Calculated properties

GLLB-SC predicts that V₂O₅ in Pbam, orthorhombic (on the lattice of Ta2O5) has an electron band mass of 1.05 m_e.